Simulation summary

formula & symmetry & system & method & remark & result \\
\hline
SrNiCu2Ga4 & R-3m & (10-10) surface, 5.9 Å film & BEEF-vdW & doubtful: it includes the strain energy of another functional's geometry & γ$_{surf}$ 0.9 J m⁻² \\
SnGe15 & Amm2 & neutral Ge vacancy (site 8 of 11), 32-atom cell, Sn-rich & PET-OMat-S (machine-learned potential) & - & defect formation energy 2.4 eV \\